## Ba4Ni [No. 43], neutral vacancy on the Ni sublattice (V_Ni), 30-site supercell
r²SCAN results
average DOS within approximately ±0.4 eV of the Fermi level: 1.035 states/eV per atom

## Ga3AlN2Sb2 [P1]
r²SCAN results
average DOS within approximately ±0.4 eV of the Fermi level: 0.158 states/eV per atom

## Ge13C [No. 119], Ge-site Ga (Ga_Ge) (site 4 of 7), substituted fraction x = 1/26
GGA-PBEsol results
average DOS within approximately ±0.4 eV of the Fermi level: 0.152 states/eV per atom

## YMnVSi2 [No. 119], neutral Si-on-Mn antisite defect (Si_Mn), 25-site supercell
GGA-PBEsol results
remark: doubtful
average DOS within approximately ±0.4 eV of the Fermi level: 0.658 states/eV per atom
spin polarization around the Fermi energy: 5.80 %
net spin magnetisation per cell: 3.966 μB
largest local spin magnetic moment μ_spin: 1.630 μB

## HfCo4Ga3 [No. 123]
DFT-LDA results
average DOS within approximately ±0.4 eV of the Fermi level: 0.666 states/eV per atom

## In4GaAlSb6 [C2]
r²SCAN results
average DOS within approximately ±0.4 eV of the Fermi level: 0.377 states/eV per atom

## TiNb4TaC6 [No. 1], neutral vacancy on the C sublattice (V_C) (next to 4 Nb and 2 Ta), 36-site supercell
r²SCAN+SOC results
average DOS within approximately ±0.4 eV of the Fermi level: 0.325 states/eV per atom

## NbPt12Zn3 [P4/mmm], neutral N interstitial, 32-atom cell
r²SCAN+SOC results
average DOS within approximately ±0.4 eV of the Fermi level: 0.623 states/eV per atom

## L12 VIr3
GGA-PBEsol results
average DOS within approximately ±0.4 eV of the Fermi level: 0.655 states/eV per atom

## Ti3Sn [Pm-3m], Lu substituting for Ti, 1 in 24
HSE results
average DOS within approximately ±0.4 eV of the Fermi level: 0.889 states/eV per atom

## Zr2Al2Si2C5 [No. 166], C-site B (B_C) (4-fold site), substituted fraction x = 1/15
r²SCAN+D3(BJ) results
average DOS within approximately ±0.4 eV of the Fermi level: 0.108 states/eV per atom

## Ca3Sc3ZnS8 [No. 166], S-site Te (Te_S) (6-fold site), substituted fraction x = 1/16
HSE results
average DOS within approximately ±0.4 eV of the Fermi level: 0.201 states/eV per atom

## Ta2W2S7Te [P1], neutral W vacancy (5-fold site), 24-atom cell
r²SCAN+D3(BJ) results
average DOS within approximately ±0.4 eV of the Fermi level: 0.333 states/eV per atom

## D019 Ti3In [P63/mmc]
OFR2 results
average DOS within approximately ±0.4 eV of the Fermi level: 1.220 states/eV per atom

## Cr3Si-type V3Ge
r²SCAN results
average DOS within approximately ±0.4 eV of the Fermi level: 1.200 states/eV per atom

## Ru4Al [No. 87]
GGA-PBEsol results
average DOS within approximately ±0.4 eV of the Fermi level: 1.158 states/eV per atom

## MoSi2-type Au2Al, Al-site As (As_Al), substituted fraction x = 1/9
rev-vdW-DF2 results
average DOS within approximately ±0.4 eV of the Fermi level: 0.263 states/eV per atom

## CoPtNi2 [No. 139], Co-site Cu (Cu_Co), substituted fraction x = 1/8
MS0 results
remark: doubtful: the cells may be in different spin or electronic states, so their differences needn't come from the stated change
average DOS within approximately ±0.4 eV of the Fermi level: 0.598 states/eV per atom
spin polarization around the Fermi energy: -45.10 %
net spin magnetisation per cell: 30.45 μB
largest local spin magnetic moment μ_spin: 2.117 μB

## CrIr5 [No. 38], neutral vacancy on the Cr sublattice (V_Cr), 36-site supercell
r²SCAN results
average DOS within approximately ±0.4 eV of the Fermi level: 0.896 states/eV per atom

## ScHfZr2N4 [P2/m], neutral Sc vacancy, 32-atom cell
r²SCAN results
average DOS within approximately ±0.4 eV of the Fermi level: 0.248 states/eV per atom

## Sc3ZrCo8 [No. 160], neutral vacancy on the Co sublattice (V_Co) (site 2 of 4), 36-site supercell
r²SCAN+rVV10 results
remark: doubtful: the cells may be in different spin or electronic states, so their differences needn't come from the stated change
average DOS within approximately ±0.4 eV of the Fermi level: 1.205 states/eV per atom

## Hf4S3Se4Te [P3m1], Zr substituting for Hf (site 2 of 4), 25% Zr
DFT-LDA results
average DOS within approximately ±0.4 eV of the Fermi level: 0.199 states/eV per atom

## Pd6Au5In [No. 71], neutral In-on-Pd antisite defect (In_Pd) (next to 6 Au, 2 In and 4 Pd), 36-site supercell
r²SCAN+SOC results
average DOS within approximately ±0.4 eV of the Fermi level: 0.330 states/eV per atom

## Ba2YPd3Sb4 [No. 21], Pd-site Ag (Ag_Pd) (4-fold site), substituted fraction x = 1/9
HISS results
average DOS within approximately ±0.4 eV of the Fermi level: 0.220 states/eV per atom

## YLu5Al2N2 [No. 139]
GGA-PBEsol results
average DOS within approximately ±0.4 eV of the Fermi level: 0.369 states/eV per atom
Y3AlN–Lu3AlN mixing energy (Pm-3m endmembers as reference): 2.206 meV per atom

## ScMnCo2C [No. 10]
HSE results
average DOS within approximately ±0.4 eV of the Fermi level: 0.193 states/eV per atom
spin polarization around the Fermi energy: 31.49 %
largest local spin magnetic moment μ_spin: 3.130 μB

## Sc6ZnBi2 [No. 189]
HSE results
average DOS within approximately ±0.4 eV of the Fermi level: 0.780 states/eV per atom

## CrPt6Cu [No. 225], neutral Cr-on-Cu antisite defect (Cr_Cu), 32-site supercell
AM05 results
average DOS within approximately ±0.4 eV of the Fermi level: 1.138 states/eV per atom
spin polarization around the Fermi energy: 34.42 %
largest local spin magnetic moment μ_spin: 2.590 μB

## V3Ag2SbS6 [P-62m], neutral Sb-on-Ag antisite, 36-atom cell
GGA-PBEsol results
average DOS within approximately ±0.4 eV of the Fermi level: 0.373 states/eV per atom

## ZrTiSe4 [No. 10], Zr-site Gd (Gd_Zr), substituted fraction x = 1/4
BEEF-vdW results
average DOS within approximately ±0.4 eV of the Fermi level: 0.265 states/eV per atom
spin polarization around the Fermi energy: 2.96 %
net spin magnetisation per cell: 6.877 μB
largest local spin magnetic moment μ_spin: 6.738 μB

## AgAu5Zn3Ga6 [P-62m], close pair
r²SCAN+SOC results
average DOS within approximately ±0.4 eV of the Fermi level: 0.340 states/eV per atom

## V2W3N5 [No. 187], neutral vacancy on the vanadium sublattice (v_V), 40-site supercell
HSE results
average DOS within approximately ±0.4 eV of the Fermi level: 0.300 states/eV per atom